Calculated properties

r2SCAN+rVV10 predicts that cubic GaN (110) deposited on Rb2P3 (001) has a W_sep of 0.33 J m-2, a minimum atom–atom distance between film and substrate of 2.87 Å and an interface dipole of 2.23 eV.